First-principles data

Na4Ta3SbO12 (P-1) was studied in r²SCAN, where its energy of mixing from NaTaO3 and NaSbO3 in the Pnma structure equals -7.611 meV/atom.